{"compound": "NiCu4", "system": "slab cut parallel to the (001) plane, t_film ≈ 11 Å, surface ∥ parent {311}_cubic, outermost Cu → Al", "method": "BLYP", "near-Fermi-level density of states (DOS, window half-width ≈ 0.2 eV) [states/eV per atom]": 0.445}
{"compound": "Si2CN4 (100)", "space_group": "No. 41", "system": "5.5 Å thick film", "method": "optB88-vdW", "E_vac − E_VBM [eV]": 6.6}
{"compound": "half-Heusler MnPtSb (110)", "system": "4.4 Å thick film", "method": "DFT-PBE", "net spin moment [Bohr magnetons per atom]": 1.4}
{"compound": "Hf5C2N3", "space_group": "R-3m", "method": "DFT-PBE", "volume per atom [Å^3/atom]": 12}
{"compound": "BaCl2", "system": "slab cut parallel to the (10-10) plane, about 14 Å thick, with iodine in place of the outermost chlorine", "method": "PBEsol+SOC", "E_vac − E_VBM [eV]": 6.2}
{"compound": "ordered Hf0.5Ti0.5GeSi (100)", "space_group": "No. 5", "system": "8.8 Å thick film", "method": "DFT-PBE", "near-Fermi-level density of states (DOS, window half-width ≈ 0.2 eV) [states/eV per atom]": 0.472}
{"compound": "ordered InTe0.5Se0.5", "space_group": "No. 186", "method": "PBEsol+D3", "minimum optical phonon frequency ω_min at the Γ point (imaginary modes negative) [cm-1]": 20.44}
{"compound": "HfVPt5NiSi8", "space_group": "No. 6", "method": "SevenNet-l3i5 (machine-learned potential)", "formation energy per atom [eV/atom]": -0.6}